At the DFT-r2SCAN level, Pd8AlBi2 [C2/m] shows a n(Bi 6p) per atom summed over filled states of 3.0 and a band center ε_6p − E_F of occupied Bi states of -3.96 eV.
At the DFT-r2SCAN level, VCr2Si [Ama2] shows a D(E_F) of 0.56 per eV per atom.
According to DFT-r2SCAN, Ba3In2Ga4 [P3m1] has an average Bader volume of Ba of 30.6 Å³, an average Bader volume of In of 34.7 Å³ and an average Bader volume of Ga of 30.6 Å³.
According to r2SCAN+rVV10, TiH2Se2 [C2/m] has an average Bader volume of Ti of 9.5 Å³, an average Bader volume of H of 10.2 Å³ and an average Bader volume of Se of 31.5 Å³.
At the DFT-r2SCAN level, Pt8In2As [P4/mmm] shows an As NQCC (absolute value) of 17.9 MHz and a highest zero-field quadrupole resonance frequency of the As nuclei of 8.95 MHz.
At the r2SCAN+U level, Fe2CrO4 [P41] shows a Cr magnetic moment of 2.36 μB.
According to DFT-r2SCAN, AgAuV2S4 [P-3m1] has a largest sphere-integrated spin magnetisation of 0.82 μB.
According to DFT-r2SCAN, Cs3Na2CuF9 [P-3m1] has an E_form of -2.5 eV/atom.